Calculated properties

trigonal SnSi₅C₄Ge₂ (P3m1, no. 156) by PET-OMAD-S (machine-learned potential) -> Voigt–Reuss–Hill shear modulus 64.62 GPa, E_Hill 166.2 GPa, stiffness matrix element C11 203.9 GPa, stiffness matrix element C12 76.75 GPa, stiffness matrix element C13 83.25 GPa, stiffness matrix element C33 286.4 GPa
monoclinic Hf₂GeSi₃N₈ (Pm, no. 6) by MACE-MPA-0 (machine-learned potential) -> Voigt–Reuss–Hill shear modulus 43.85 GPa, E_Hill 120.1 GPa, max. Γ phonon freq. (computed cell) 867.3 cm⁻¹
monoclinic SnSi₂Ge₃N₈ (Pm, no. 6) by PET-OMat-S (machine-learned potential) -> Voigt–Reuss–Hill shear modulus 65.85 GPa, E_Hill 173.3 GPa, max. Γ phonon freq. (computed cell) 960.1 cm⁻¹, formation energy referenced to the P-6 phases of Sn₃Ge₃N₈ and Si₃Ge₃N₈ 56.15 meV atom⁻¹
monoclinic Ta-W-Mo compound Ta₂WMo₂ (C2/m, no. 12) by EAM (force field) -> Voigt–Reuss–Hill shear modulus 103.7 GPa, E_Hill 272.7 GPa, νH 0.315, polycrystalline P-wave velocity 5.084 km s⁻¹, vt (polycrystal) 2.643 km s⁻¹, Debye temperature from elastic constants 345.9 K
Ge3As4 (P-43m) by PBE+D3(BJ) -> Voigt–Reuss–Hill shear modulus 31.35 GPa, E_Hill 78.79 GPa, stiffness matrix element C11 87.06 GPa, stiffness matrix element C12 37.45 GPa, stiffness matrix element C44 36.66 GPa, νH 0.257
hexagonal ordered TaAs₀.₅P₀.₅ (P-6m2, no. 187) by PET-MAD-S 1.6 (machine-learned potential) -> Voigt–Reuss–Hill shear modulus 105.1 GPa, E_Hill 259.9 GPa, stiffness matrix element C11 240.8 GPa, stiffness matrix element C12 92.63 GPa, stiffness matrix element C13 123.8 GPa, stiffness matrix element C33 351.0 GPa
rhombohedral tantalum niobium carbide (Ta₆NbC₇) (R-3m, no. 166) by SevenNet-0 (machine-learned potential) -> Voigt–Reuss–Hill shear modulus 128.3 GPa, E_Hill 338.3 GPa, stiffness matrix element C11 472.2 GPa, stiffness matrix element C12 208.6 GPa, stiffness matrix element C13 251.8 GPa, stiffness matrix element C33 426.7 GPa
triclinic Nb₃Ta₃P₂N₄ (P1, no. 1) by PET-OMAD-S (machine-learned potential) -> Voigt–Reuss–Hill shear modulus 130.4 GPa, E_Hill 334.5 GPa, max. Γ phonon freq. (computed cell) 529.3 cm⁻¹, formation energy referenced to the C2 phases of TaNbP₂ and TaNbN₂ 283.1 meV atom⁻¹, νH 0.282, polycrystalline P-wave velocity 6.414 km s⁻¹
MoReNi4 (C2/m) by PET-OMat-S (machine-learned potential) -> Voigt–Reuss–Hill shear modulus 108.2 GPa, E_Hill 282.5 GPa
trigonal scandium aluminum gallium arsenide (Sc₂AlGa₃As₆) (P31m, no. 157) by DFT-PBEsol -> Voigt–Reuss–Hill shear modulus 17.59 GPa, E_Hill 48.31 GPa, max. Γ phonon freq. (computed cell) 332.8 cm⁻¹, formation energy referenced to the P3m1 phases of AlGaAs₂ and ScGaAs₂ 14.36 meV atom⁻¹
chalcopyrite-type ZnGeP₂ by MACE-MPA-0 (machine-learned potential) -> Voigt–Reuss–Hill shear modulus 33.74 GPa, E_Hill 88.00 GPa, stiffness matrix element C11 108.8 GPa, stiffness matrix element C12 57.95 GPa, stiffness matrix element C13 60.79 GPa, stiffness matrix element C33 98.15 GPa
cubic lithium gallium germanide (LiGaGe) (F-43m, no. 216) by DFT-r2SCAN -> Voigt–Reuss–Hill shear modulus 42.95 GPa, E_Hill 103.0 GPa, stiffness matrix element C11 103.0 GPa, stiffness matrix element C12 34.16 GPa, stiffness matrix element C44 49.79 GPa, νH 0.199
orthorhombic Ag-Cu-Sn compound AgCu₅Sn₂ (Pmm2, no. 25) by SevenNet-0 (machine-learned potential) -> Voigt–Reuss–Hill shear modulus 17.67 GPa, E_Hill 50.18 GPa, νH 0.420
monoclinic ordered Ta₀.₅Nb₀.₅P (Cm, no. 8) by PET-OMat-S (machine-learned potential) -> Voigt–Reuss–Hill shear modulus 112.1 GPa, E_Hill 282.5 GPa, νH 0.260
rhombohedral ZnCd₃Te₃S (R3m, no. 160) by Stillinger-Weber (force field) -> Voigt–Reuss–Hill shear modulus 22.88 GPa, E_Hill 59.50 GPa, max. Γ phonon freq. (computed cell) 382.2 cm⁻¹, formation energy referenced to the P-43m phases of Cd₃ZnTe₄ and Cd₃ZnS₄ 23.70 meV atom⁻¹, νH 0.300, polycrystalline P-wave velocity 3.767 km s⁻¹
orthorhombic Hf-Ti compound Hf₂Ti₇ (Amm2, no. 38) by PET-OMat-S (machine-learned potential) -> Voigt–Reuss–Hill shear modulus 54.16 GPa, E_Hill 137.7 GPa, νH 0.271, polycrystalline P-wave velocity 4.974 km s⁻¹, vt (polycrystal) 2.788 km s⁻¹, Debye temperature from elastic constants 350.4 K